RhNi4 in I4/m was studied in PBEsol, where its energy of formation equals 0.02 eV per atom. ordered K0.5Li0.5AgI2 in I222 was studied in r2SCAN, where its median energy of the optical transitions equals 6.684 eV. O substituting for N (site 2 of 3) in Nb3CN2 in P-6m2 (1 in 16) was studied in SevenNet-l3i5 (machine-learned potential), where its substitution energy equals -1.27 eV. Within rVV10, NbMoS3Se in Pm is found to have a lowest optical phonon at the zone centre (negative if imaginary) of 129.2 cm⁻¹.